Simulation summary

Formula; Case; Theory; Remark; Result
otherwise chlorine-covered, 2×1-reconstructed (001) surface of silicon; reaction SiCl4(g) → SiCl3* + Cl* (dissociative adsorption) at the two atoms of one dimer (bare Si and bare Si), simulation cell of area 2.36 nm²; HSE06-D3(BJ)//r2SCAN+rVV10; its k-points omit Γ, so the gap may be too wide; "computed energy gap of the unreacted thin slab including surface states 1.56 eV; E_HOMO − E_vac of the slab before the reaction step -6.31 eV; slab LUMO energy relative to vacuum before the reaction step -4.75 eV; computed electronic gap of the thin slab model with its surface states in the TS structure 2.04 eV; computed band gap Eg of the thin slab with its surface states in the product-adsorbed configuration 2.28 eV"
(0001) face of beta-Si3N4 carrying 6.0 NH2 and 6.0 NH groups per square nanometer; etch step (*N)2(*NH)SiH + HF(g) + H2O(g) → (*N)2SiHF···*NH2 + H2O(g) (HF adding across the Si-N back bond (to *NH), with H2O as the proton's relay), in-plane cell area of 1.50 nm²; HSE06-D3(BJ)//r2SCAN+rVV10; -; "computed E_gap (thin slab, incl. surface states, before reaction) 4.23 eV; E_HOMO − E_vac of the slab before reaction -4.96 eV; lowest unoccupied level of the slab relative to the vacuum level before reaction -0.73 eV; computed thin-slab bandgap (transition state, surface states included) 4.77 eV; computed band gap Eg of the thin slab after reaction (surface states included, any gas-phase product removed) 4.30 eV; highest occupied eigenvalue of the reacted slab, referenced to the vacuum level, with no gas-phase products present -5.07 eV"
(111) surface of germanium with every outermost atom terminated by a single hydrogen atom; etch step (*Ge)3Ge(OH) + HF(g) → (*Ge)2GeF(OH) + *GeH (HF breaking the Ge-Ge back bond), in-plane cell area of 1.25 nm²; HSE06-D3(BJ)//r2SCAN+rVV10; "a structure isn't fully relaxed; its k-points omit Γ, so the gap may be too wide"; "computed E_gap (thin slab, incl. surface states, before reaction) 1.82 eV; E_HOMO − E_vac of the slab before reaction -4.94 eV; lowest unoccupied level of the slab relative to the vacuum level before reaction -3.12 eV"
amorphous SiO2 slab terminated with OH at an areal density of 4.1 nm⁻²; etch step (*O)3Si(OH) + H2O(g) → (*O)2Si(OH)2 + *OH (H2O breaking the Si-O back bond, with a neighbouring group of the surface as the proton's relay), Si site with initial Si-O bond lengths of 1.59, 1.62, 1.64 and 1.65 Å, cleavage of the 1.65 Å bond, 1.45 nm² surface cell; HSE06-D3(BJ)//r2SCAN+rVV10; "one patch of a glass that a learned potential made; one site of one small amorphous model; the surface is metastable, as it has a lower form"; "computed E_gap (thin slab, incl. surface states, before reaction) 7.32 eV; E_HOMO − E_vac of the slab before reaction -9.09 eV; lowest unoccupied level of the slab relative to the vacuum level before reaction -1.78 eV; computed thin-slab bandgap (transition state, surface states included) 7.10 eV; computed energy gap Eg of the thin slab with its surface states after reaction, before product desorption 7.27 eV"
clean (-111) face of ZrO2 in the monoclinic phase; etch step CH2F2(g) → CH2F (on 1 O) + F (on 1 Zr) (CH2F2 breaking its C-F bond), in-plane cell area of 1.33 nm²; r2SCAN+rVV10; -; "computed E_gap (thin slab, incl. surface states, before reaction) 4.16 eV; computed thin-slab bandgap (transition state, surface states included) 3.80 eV; computed energy gap Eg of the thin slab with its surface states after reaction, before product desorption 4.16 eV"
pristine (101) facet of anatase TiO2; etch step SOCl2(g) → Cl (on 1 Ti) + SOCl (on 1 O and 1 Ti) (SOCl2 breaking its S-Cl bond), in-plane cell area of 1.16 nm²; HSE06-D3(BJ)//r2SCAN+rVV10; -; "computed E_gap (thin slab, incl. surface states, before reaction) 4.04 eV; E_HOMO − E_vac of the slab before reaction -8.58 eV; lowest unoccupied level of the slab relative to the vacuum level before reaction -4.54 eV; computed thin-slab bandgap (transition state, surface states included) 3.40 eV; computed energy gap Eg of the thin slab with its surface states after reaction, before product desorption 3.45 eV"
Si0.5Ge0.5(100)-(2×1):H (one H per dimer atom); "etch step (*Ge)2Si(OH)2 + H2O(g) + H2O(g) → (*Ge)Si(OH)3 + *GeH + H2O(g) (H2O breaking the Si-Ge back bond, with a second H2O as the proton's relay; once the site has reacted with 1 H2O), at the silicon atom that originally has 1.64 and 1.65 Å Si-O bonds and 2.38 and 2.39 Å Si-Ge bonds, losing the 2.38 Å bond, 1.22 nm² per cell"; HSE06-D3(BJ)//r2SCAN+rVV10; "its k-points omit Γ, so the gap may be too wide; one random arrangement of the alloy"; "computed E_gap (thin slab, incl. surface states, before reaction) 2.05 eV; E_HOMO − E_vac of the slab before reaction -5.14 eV; lowest unoccupied level of the slab relative to the vacuum level before reaction -3.09 eV; computed band gap Eg of the thin slab after reaction (surface states included, any gas-phase product removed) 2.14 eV; highest occupied eigenvalue of the reacted slab, referenced to the vacuum level, with no gas-phase products present -5.38 eV; lowest unoccupied energy level of the slab relative to vacuum after the reaction step and removal of any gaseous product -3.24 eV"